MoTe2, sheet, -0.8% uniaxial strain in its plane, at right angles to a shortest lattice vector by LDA → ionization energy 5.1 eV
NiCu2Zn (space group P4/mmm), -1% biaxial strain in the (001) plane by PBE → density of states within about 0.2 eV of the Fermi level 0.277 states/eV per atom, mean Fermi velocity 6.237 10⁵ m/s
rutile tin dioxide (space group P4_2/mnm), -1.5% uniaxial strain along [001] by LDA → hole mass (harmonic mean over directions) 1.375 m_e, energy relative to the unstrained cell 2.570 meV/atom, uniaxial stress, positive in tension -4.613 GPa
Mo2NbN3 (space group P6_3/mmc) by LDA (remark: doubtful: it includes the strain energy of another functional's geometry) → energy relative to the P-3m1 order 2.334 meV/atom